According to PBEsol+DMFT, tetragonal SnZnMn6N2 [P4/mmm] (+1% uniaxial strain along [100]) has a largest long-lived d-shell local moment in the paramagnetic state of 3.153 Bohr magnetons and a largest equal-time local magnetic moment of any d shell of 3.405 Bohr magnetons.
According to hybrid DFT (HSE06), orthorhombic Cu2Ag [Cmcm] has a V/N of 14 Å3/atom.
According to PET-OMAD-S (machine-learned potential), orthorhombic HfAu2BaS4 [I222] has a min. optical phonon freq. at Γ (imag. as negative) of 37.37 1/cm.
At the DFT (r2SCAN) level, MnAg3 [I4/mmm] (on the lattice of MnPd3) shows a density of electronic states g(E) within roughly 0.2 eV on either side of the Fermi level of 0.380 states/eV per atom, a spin polarization near the Fermi level of -31.56 % and a maximum local spin moment of 4.296 Bohr magnetons.
At the GW (G₀W₀@PBEsol) level, orthorhombic CTe2 [Pbcn] shows a calculated Eg of 1.6 eV.
At the MACE-MPA-0 (machine-learned potential) level, NbMoCo6 [P4/mmm] shows a G_Hill of 100.5 GPa, a VRH Young's modulus of 259.1 GPa, a second-order elastic constant C11 of 303.4 GPa, a second-order elastic constant C12 of 168.7 GPa, a second-order elastic constant C13 of 155.9 GPa and a second-order elastic constant C33 of 285.3 GPa.
At the DFT-PBEsol level, rhombohedral HgCdSe2 [R-3m] shows a density of electronic states g(E) within roughly 0.4 eV on either side of the Fermi level of 0.381 states/eV per atom and an energy relative to the ordered P4/mmm structure of 15.89 meV per atom.
At the rVV10 level, trigonal Sn5SSe9 [P3m1] shows a V/N of 27 Å3/atom.